{"formula": "gas-phase reaction Sc(MeCp)3 + NH3 → Sc(MeCp)2(NH2) + MeCpH", "xc": "transition-state theory on r²SCAN-D4//PBE0-D3(BJ)", "remark": "not checked against measurements; the saddle lies below the separated products; the barrier from the reactants' complex may be much higher", "log10 of the rate per molecule in s⁻¹ under 100 Pa of the co-reactant (200 °C)": 1.6, "log10 of the rate per molecule in s⁻¹ under 100 Pa of the co-reactant (300 °C)": 1.8, "log10 of the rate per molecule in s⁻¹ under 100 Pa of the co-reactant (400 °C)": 1.9}